| compound | case | theory | remark | solution energy (taking up fluorite CeO2 and giving off monoclinic HfO2) [eV per Ce] |
|---|---|---|---|---|
| unsupported 6-cation-layer HfO2 (101) slab cleaved from the tetragonal P42/nmc phase | indexed on a 3.6 × 3.6 × 5.2 Å cell, bare, doped with 1 Ce for Hf per 45 Å² cell, dopants in the middle layers | one-shot HSE06 on r2SCAN+rVV10 orbitals and geometries | not checked against measurements | 0.310 |